{"formula": "CH3CH2OH on Mo(110) with 2.9 preadsorbed (CH3)3CN per nm²", "case": "periodic surface cell of 1.75 square nanometres", "xc": "rev-vdW-DF2", "total net Bader charge summed over the adsorbate atoms [e]": -0.06, "change in work function due to adsorption [eV]": -0.23, "maximum harmonic vibrational wavenumber of the adsorbate [cm-1]": 3343}
{"formula": "TiO2-terminated tetragonal SrTiO3 (001), originally clean, after adsorbing 5.0 HBr per square nanometre", "case": "removal of one surface atom as H2O(g), in-plane supercell area: 1.21 nm2", "xc": "rev-vdW-DF2//r²SCAN+rVV10", "remark": "not checked against measurements; a rebuilt layer, which a real surface needn't reach; an upper bound", "energy cost of removal at the easiest site found, with any ligands abstracted from the surface [eV]": 1.19}
{"formula": "ordered AlSb0.125As0.875", "sg": "#216", "case": "Bi incorporated on the Sb sublattice (Bi_Sb), ordered compound, μi set to the pure elements", "xc": "r²SCAN with HSE06 band edges", "remark": "not checked against measurements", "formation energy (EF = Eg/2) [eV]": 0.77, "most stable charge state with the Fermi level at midgap [e]": 0.00}
{"formula": "Ir", "sg": "Fm-3m", "case": "randomly placed Pd atoms on Ir sites, 12.0 per 100 lattice sites", "xc": "DFT (PBEsol)", "mass density [g/cc]": 21.4, "volumetric strain with respect to the ideal crystal with an equal number of sites (error bar of at least 0.5 percentage points) [%]": 0.3}
{"formula": "Co substituting for Ni at the (111) twin boundary in MnP-type NiSi", "case": "2.63 solute atoms per nm²", "xc": "LAK + Landauer transport", "remark": "the same calculation in r2SCAN missed its lab check on pure metals' clean boundaries; the solute hardly binds there; the solute's site lies off the boundary plane; may not be converged", "ΔRA relative to the clean boundary [fΩ m²]": 0.11, "resistance–area product (RA) [fΩ m²]": 1.74, "average electron reflection coefficient [%]": 51.3, "area-normalized Landauer conductance [×10¹⁵ S/m²]": 0.2956}
{"formula": "As-substituted CdTe (F-43m, 3.12% As occupancy on the Te site, 4.5×10²⁰ cm⁻³)", "case": "ordered neutral dopants, r2SCAN+rVV10 lattice parameters of the pristine host, spin-orbit coupling neglected", "xc": "HSE06 on r²SCAN geometries", "remark": "not checked against measurements", "Fermi level position below the valence band maximum [eV]": 0.121, "CBM position above EF [eV]": 1.588}
{"formula": "substitutional Ir atom in the top layer of Cu(110)", "xc": "BEEF-vdW on rescaled rev-vdW-DF2 geometries", "remark": "the same calculation in rev-vdW-DF2 missed its lab check on pure metals", "reaction energy ΔE for host + Ir(s) → Ir-substituted host + Cu(s) [eV]": 1.16, "segregation energy ΔE_seg referenced to a like site 3.7 Å beneath the surface (negative values favour this site) [eV]": 0.97}
{"formula": "wurtzite aluminum nitride", "case": "complex of Zn incorporated on the Al sublattice and Y incorporated on the Al sublattice (Zn_Al–Y_Al), charge +1, spin 1, about C1 symmetry, nucleus: Al with 4 N at 1.85 to 1.88 Å, 1.87 Å from the atom with the most spin", "xc": "hybrid DFT (HSE06)", "e²qQ/h of ²⁷Al [MHz]": -5.13, "η_EFG": 0.86, "N↑ − N↓ in the atom's Voronoi cell [electrons]": -0.004, "spin-up minus spin-down s occupation in the atom's PAW sphere [electrons]": -0.003, "atomic p spin population ρp (PAW sphere) [electrons]": -0.005, "integrated d spin density inside the atomic PAW sphere [electrons]": 0.003}
{"formula": "3C-silicon carbide", "sg": "#216", "case": "Cu incorporated on the Si sublattice (Cu_Si), 3C polytype, charge -2, spin 1/2, about C1 symmetry, nucleus: Si with 4 C at 1.83 to 1.91 Å, 3.05 Å from the atom with the most spin", "xc": "hybrid DFT (HSE06)", "N↑ − N↓ in the atom's Voronoi cell [electrons]": 0.008, "spin-up minus spin-down s occupation in the atom's PAW sphere [electrons]": -0.001, "atomic p spin population ρp (PAW sphere) [electrons]": -0.001, "integrated d spin density inside the atomic PAW sphere [electrons]": 0.005}
{"formula": "tungsten substituting for gallium near the interface of amorphous HfO2 on amorphous InGa3Zn2O8", "case": "0.9 Å deep in the a-InGa3Zn2O8 layer measured from interface 2, bonded to 4 O", "xc": "hybrid DFT (HSE06)", "remark": "one site in one model; a charge may be bound only by the small cell", "disproportionation energy U_eff for 2 D^q → D^(q+1) + D^(q−1), q = 0 [eV]": 0.93}
{"formula": "an In vacancy near the interface of Al2O3 on In-terminated InP(001)", "case": "6.5 Å into the InP from interface 1, the upper cation-terminated (001) face of InP against Al2O3, at a site bonded to 4 P", "xc": "hybrid DFT (HSE06)", "remark": "one site in one model; the defect moves or rebonds away from this site; this method missed its lab check", "isotropic hyperfine coupling constant A_iso of the 115In nucleus with the most spin density, charge state 0 [MHz]": 2844.8}
{"formula": "strontium oxide (SrO)", "sg": "#225", "case": "mode I cleavage on (111), complementary Sr- and O-terminated surfaces, initial interplanar distance 1.49 Å at the cleavage plane", "xc": "HSE06 on r²SCAN geometries", "remark": "not checked against measurements; may depend on the slab's thickness; may be of another magnetic state", "relaxed work of separation W_sep in the 1×1 surface cell (both surfaces combined) [J m⁻²]": 6.61}
{"formula": "diamond cubic silicon", "case": "complex of a Li interstitial and a Si vacancy (Li_i–V_Si), charge +1, spin 1, about C3v symmetry, nucleus: Si with 4 Si at 2.35 to 2.39 Å, 6.68 Å from the atom with the most spin, mean of 3 alike", "xc": "r²SCAN on HSE06 geometries", "N↑ − N↓ in the atom's Voronoi cell [electrons]": -0.011}
{"formula": "ordered Ga0.125Al0.875N", "sg": "#8", "case": "Br incorporated on the N sublattice (Br_N), ordered alloy, Wyckoff position 4b coordinated by 3 Al and 1 Ga atoms at 1.90 Å on average", "xc": "DFT (r2SCAN)", "remark": "a lower state may be missing", "number of unpaired electrons in the +2 charge state": 0.0, "number of unpaired electrons in the 0 charge state": 0.0}
{"formula": "zinc-blende ZnS", "sg": "#216", "case": "complex of Al incorporated on the Zn sublattice and Al incorporated on the Zn sublattice (Al_Zn–Al_Zn), lowest-energy configuration for each charge state", "xc": "DFT (r2SCAN)", "remark": "not checked against measurements", "algebraically smallest eigenvalue of Pij, the elastic dipole tensor, in the 0 charge state (positive if the crystal expands) [eV]": -1.4, "median of the three elastic dipole tensor eigenvalues for the defect with charge 0 (positive when the crystal tends to expand) [eV]": 1.6, "highest principal component of the elastic dipole tensor, P_max (charge state 0, positive for expansion of the host) [eV]": 1.9}
{"formula": "amorphous oxide of In and Ga in the atomic ratio 1:1", "case": "O atom (neighbours Ga at 1.95 Å (which has 6 O), Ga at 2.00 Å (5 O), Ga at 2.02 Å (5 O), In at 2.33 Å (6 O)), defect-free, melt-quenched sample 5, broadened by 1 eV, energy scale aligned to the experimental peak of ZnO", "xc": "r²SCAN with half a core hole", "remark": "such values missed their lab check; a learned potential made the glass", "photon energy at which the O K-edge absorption cross section first reaches 0.25 Mb [eV]": 532.59, "O K-edge absorption centroid position in the 528–548 eV window [eV]": 539.14, "X-ray absorption peak energy Ep (O K edge, 1st of 2 peaks) [eV]": 534.9, "energy position of oxygen K-edge XANES peak 2 of 2 [eV]": 540.3}